DFT results

crystal  space group  method  Pugh ratio (K/G)  longitudinal sound velocity v_L [km s⁻¹]  shear sound velocity [km s⁻¹]  Debye sound velocity v_D [km s⁻¹]  T_D [K]  glass limit of κ_lat [W m-1 K-1]
lutetium yttrium oxide LuY15O24  C2  DFT-r2SCAN  2.25  6.72  3.55  3.97  480  1.3